According to r²SCAN, the lithium hafnium tantalum nitride LiHf2TaN4 [P4/mmm] has a ΔH_f of -1.61 eV/atom. According to r2SCAN+rVV10, the mercury molybdenum telluride HgMo2Te4 [P-3m1] has an average volume per atom of 26.1 Å³/atom. At the r2SCAN+rVV10 level, the lead yttrium thorium telluride PbY2ThTe6 [C2/m] shows a ΔH_f of -1.31 eV/atom. At the r²SCAN level, intermetallic Mn2FeRh4Sn(100) [Pmmn] shows an electron work function of 4.51 eV. At the r²SCAN level, the (10-14) surface of Hf2CN [R-3m] (remark: on (10−14), next to C and Hf) shows a r2SCAN E_act for surface dissociation of H2 (gas-phase initial state) of 0.36 eV, an activation barrier E_a for H2(ads) dissociation calculated with the r2SCAN functional of 0.51 eV, a TS energy for H2 bond scission calculated with the r2SCAN meta-GGA of 0.36 eV and an energy of dissociatively adsorbed H2 with adjacent fragments, using the r²SCAN functional of 0.02 eV. According to HSE06, TlIn5GaO9F3 [P1] has a calculated E_g of 2.56 eV. At the r2SCAN+rVV10 level, VO2F·H2O(001) [P2_1] shows a surface energy of 0.22 J/m^2. According to HSE06, the silver mercury titanium oxide Ag2HgTiO4 [P2/c] has a magnetic moment of 0.00 μB/atom. According to HSE06, Na2LiGe3SeS5 [P-1] has a magnetic moment of 0.00 μB/atom. At the r2SCAN+D4 level, B4As4S7 [P-1] shows a bulk modulus B of 28 GPa. At the r2SCAN+rVV10 level, Cs2NiTe2S [P-1] shows a magnetic moment of 0.00 μB/atom. At the r2SCAN+rVV10 level, intermetallic La4Mg3MnBi4 [P-42m] shows a calculated E_g of 0.00 eV.